Computed values

At the PET-OMat-S (machine-learned potential) level, rutile molybdenum dioxide (P21/c before relaxation) shows an energy relative to the rutile structure of -0.420 meV/atom.
At the DFT-PBE level, Nb$_2$CSi (space group R$\bar{3}$m, no. 166) (P = 15 GPa) shows a change in volume of -6.678 %.
At the DFT-PBEsol level, HfTiV$_2$O$_8$ (space group Cm, no. 8) ((010) in-plane biaxial strain of +2.4%) shows a longest distance from Hf to its first shell of neighbours of 2.174 Å and a strain normal to the (010) plane of -1.632 %.
At the CHGNet 0.3.0 (machine-learned potential) level, HfTiCSi (space group R3m, no. 160) ((0001) in-plane biaxial strain of +4.5%) shows a volume of 15.1 Å³ per atom.
According to DFT-PBE, Ga3P2N (space group Cc) (-1.6% uniaxial strain along [010]) has a volume of 17.2 Å³ per atom.
According to DFT (r2SCAN), NiAs-type manganese selenide (remark: without LO-TO splitting) has a top optical phonon of 217 cm⁻¹.
At the RPBE level, 4H-silicon carbide shows a calculated smallest direct gap of 3.393 eV. As measured, SiC (3C, F-43m) has a smallest direct gap of 6.0 eV (298 K).
At the DFT (r2SCAN) level, Sr$_2$TiVO$_6$ (space group P4/mmm, no. 123) shows a lattice constant a of 3.870 Å, a lattice constant c of 7.800 Å, a density of 5.260 g/cm³ and a mean distance to the nearest neighbour of 2.094 Å.